compound; symmetry; theory; phonon frequency ω of the mode with the highest Raman intensity [cm⁻¹]; percentage contribution of the strongest mode to the total integrated Raman intensity; Raman efficiency of the strongest peak [×10⁻⁹ per cm per sr]; summed Raman efficiency ΣS_i (all peaks) [×10⁻⁹ per cm per sr]; average electronic permittivity εel
Cu2InGaO4; P-3m1; DFT (r2SCAN); 693; 40; 33; 84; 5.23